transition-state theory on rev-vdW-DF2//r²SCAN+rVV10 predicts that the reaction HfCp(NMe2)3 → C11H22HfN3* + H* (by C-H scission; HfCp(NMe2)3 = (cyclopentadienyl)tris(dimethylamido)hafnium) at a full inhibitor layer of iodoethane (bound by EtI → C2H5* + I*; 2.7 per nm²), less one molecule per cell, on bare Cu(111) (1.48 nm² cell, gas at 10 Pa) (remark: not checked against measurements; with estimated vibrations) has an Arrhenius activation energy for reaction from the adsorbed state (250 °C) of 0.55 eV, a log10[k(250 °C)/s⁻¹] for the adsorbed precursor state reacting of 7.4 and a decadic logarithm of the reaction probability per incident molecule at 250 °C of -3.6. r²SCAN gives nickel substituted for molybdenum at the (112)[1-10] symmetrical tilt grain boundary in C11b-structured MoSi2 (substituting on the most open Mo site, one solute atom per 0.82 nm²) (remark: not checked against measurements) a segregation energy E_seg (zero: solute substituting in bulk MoSi2, negative: bound) of 0.10 eV. binary-encounter-Bethe (BEB) theory on Hartree-Fock orbitals with an ωB97M-V threshold predicts that gaseous SiH2(NMe3) (name: dihydrido(trimethylamine)silicon) (remark: not checked against measurements) has an electron-impact ionisation rate coefficient for Maxwellian electrons at kT = 2 eV of 1.4e-15 m³/s, an electron-impact ionisation rate coefficient for Maxwellian electrons at kT = 3 eV of 6.7e-15 m³/s, an electron-impact ionisation rate coefficient for Maxwellian electrons at kT = 5 eV of 3e-14 m³/s and an electron-impact ionisation rate coefficient for Maxwellian electrons at kT = 10 eV of 1.2e-13 m³/s. DD-PBE0 on HSE06 geometries gives Mg on Si's site in diamond cubic Si in Fd-3m (charge -1, spin 1/2, about C3v symmetry, nucleus: Si with 4 Si at 2.32 to 2.36 Å, 2.32 Å from the atom with the most spin, mean of 3 alike) an atomic spin population (Voronoi partitioning) of 0.022 electrons.